First-principles data

We ran r2SCAN+rVV10 on Y2AsO (space group R-3m) and found that its work function ϕ of the energetically favoured termination of the easiest-to-form crystal face is 3.59 eV.